Computed values

ZnAl2O4 spinel (Fd-3m) by r²SCANh => calculated band gap 5.69 eV
In2Al3AsBi4 (R3m), on the lattice of In2Al3AsSb4 by r²SCAN => calculated band gap 0.00 eV
B5N4P (I-4m2) by HSE06 => calculated band gap 1.38 eV
SnSi5C2 (Pmm2), +5.4% shear strain between [010] and [100] by PBEsol => calculated band gap 0.00 eV
tantalum platinum selenide (TaPt3Se8) (C2/m), at 8 GPa by mBEEF => calculated band gap 0.00 eV
C27H20OSe2 (P-1) by rVV10 => calculated band gap 1.66 eV
barium zirconium titanium oxide (Ba3ZrTi2O9) (Amm2), at 6 GPa by HSE06 => calculated band gap 3.59 eV
C8H32B6CrO2 (P2_1/c), at 4.5 GPa by HSE06 (remark: not the ground state; doubtful: the run may have ended in a false, metastable or unconverged electronic or spin state) => calculated band gap 3.41 eV
yttrium indium gallium nitride (Y4InGaN2) (P-6m2) by HSE06 => calculated band gap 0.00 eV
chromium tantalum carbide (Cr2Ta2C3) (C2/m) by r²SCAN+rVV10 => calculated band gap 0.00 eV
Au-Ag-Sn compound AuAg2Sn3 (P6_3/mmc) by r²SCAN => calculated band gap 0.00 eV
Ni-Cu-Sn compound Ni2CuSn (Ama2), at 4 GPa by HSE06 => calculated band gap 0.00 eV
D1a WNi4 by TPSS => calculated band gap 0.00 eV
U-Ni-Bi compound UNiBi2 (P4/nmm) by HSE06 (remark: not the ground state) => calculated band gap 0.00 eV
Pt-Pd-In compound Pt3Pd2In (Fddd) by PBEsol+DMFT => calculated band gap 0.00 eV
Y2C3N6 (C2/m), +2.4% biaxial strain in the (001) plane, other dimensions held by HSE06 => calculated band gap 3.64 eV